Computed values

TeSe5 (space group C2); HSE06 + SOC; undoped Seebeck coefficient along the best-conducting direction at 600 K -78 μV/K; thermoelectric power of the undoped crystal along its second-best conducting axis at 600 K -192 μV/K; thermoelectric power of the undoped crystal along its second-best conducting axis at 900 K -17 μV/K; thermopower S at 600 K (undoped, direction of third-highest electrical conductivity) -194 μV/K; thermopower S at 900 K (undoped, direction of third-highest electrical conductivity) -38 μV/K
MgNb4O10 (space group P1, No. 1); HSE06 + SOC; thermopower S at 600 K (undoped, direction of third-highest electrical conductivity) 64 μV/K
tungsten diselenide (space group P-6m2, No. 187); HSE06 + SOC; Seebeck tensor component S_aa at 600 K without doping -25 μV/K; Seebeck tensor component S_aa at 900 K without doping 10 μV/K; intrinsic Seebeck coefficient along the c axis at 600 K -656 μV/K
Ba3ScTe5 (space group P63/mcm, No. 193); r2SCAN + SOC (remark: The undoped crystal's own electrons and holes change the coefficient by 10 μV/K or more up to 10²⁰ per cm³ at 300 K, up to 10²¹ at 600 K and up to 10²¹ at 900 K, and the second set's often at heavier doping and lower temperature too. Those values, of which some even have their sign reversed, hang on the overlap, and on giving electrons and holes the same relaxation time. r2SCAN can close a real gap. HSE06 gives these bands no gap); undoped Seebeck coefficient at 300 K -3 μV/K; undoped Seebeck coefficient at 600 K -1 μV/K
CsPbBr3 (space group P4/mbm); HSE06 + SOC; undoped Seebeck coefficient at 600 K 1 μV/K
Bi2Te2Se (space group P21/m); r2SCAN + SOC (remark: The undoped crystal's own electrons and holes change the coefficient by 10 μV/K or more up to 10¹⁹ per cm³ at 300 K, up to 10²⁰ at 600 K and up to 10²¹ at 900 K, and the second set's often at heavier doping and lower temperature too. Those values, of which some even have their sign reversed, hang on the gap, and on giving electrons and holes the same relaxation time. r2SCAN usually makes a gap too narrow. HSE06 gives these bands a gap of 0.17 eV); thermoelectric power of the undoped crystal along its second-best conducting axis at 600 K -1 μV/K
matlockite-type bismuth oxyiodide; HSE06 + SOC; undoped Seebeck coefficient at 900 K -551 μV/K
CsCuZrSe3 (space group Cmcm, No. 63); r2SCAN + SOC (remark: The undoped crystal's own electrons and holes change the coefficient by 10 μV/K or more up to 10¹⁹ per cm³ at 600 K and up to 10¹⁹ at 900 K, and the second set's often at heavier doping and lower temperature too. Those values hang on the gap, and on giving electrons and holes the same relaxation time. r2SCAN usually makes a gap too narrow. HSE06 gives these bands a gap of 0.95 eV); undoped Seebeck coefficient at 900 K 9 μV/K